{"compound": "V7SbO20", "space_group": "P1", "method": "derived from perturbation theory for the dielectric response (r²SCAN)", "maximum principal refractive index n_max": 2.54, "largest principal value of Z*(V) [e]": 10.21}
{"compound": "Pb4PoTe3", "space_group": "Pm-3m", "method": "derived from perturbation theory for the dielectric response (r²SCAN)", "maximum principal refractive index n_max": 5.12, "⟨Z*⟩(Pb) [e]": 5.96}
{"compound": "Bi2GeTe4", "space_group": "R-3m", "method": "derived from perturbation theory for the dielectric response (r²SCAN)", "maximum principal refractive index n_max": 5.76, "⟨Z*⟩(Bi) [e]": 6.45}
{"compound": "β-vanadium(V) oxide", "method": "derived from perturbation theory for the dielectric response (r²SCAN)", "maximum principal refractive index n_max": 2.72, "largest principal value of Z*(V) [e]": 7.29}